Simulation summary

When defect complex V_O + 2 H near the heterointerface of an amorphous HfO2 film on amorphous InGa3Zn2O8 (a-InGa3Zn2O8 side of interface 1, d = 1.4 Å) is calculated with DFT-HSE06 (remark: one site in one model; a metastable level; the glass itself may hold the carrier; the passivant doesn't stay bonded at the defect; includes a wider rearrangement of the stack; this method missed its lab check), the trap energy E_T − E_V for the +3/+2 transition, with respect to the a-InGa3Zn2O8 valence band is 0.98 eV and the trap energy E_T − E_V for the +1/0 transition, with respect to the a-InGa3Zn2O8 valence band is 2.39 eV.

When oxygen vacancy with incorporated nitrogen near the interface between amorphous Al2O3 and the amorphous InGa3Zn2O8 beneath it (a-InGa3Zn2O8 side of interface 2, d = 0.8 Å) is calculated with HISS (remark: one site in one model; a metastable level in HSE06; the glass itself may hold the carrier; the same calculation in HSE06 missed its lab check), the trap energy E_T − E_V for the +1/0 transition, with respect to the a-InGa3Zn2O8 valence band is 2.90 eV and the trap energy E_T − E_V for the 0/-1 transition, with respect to the a-InGa3Zn2O8 valence band is 3.01 eV.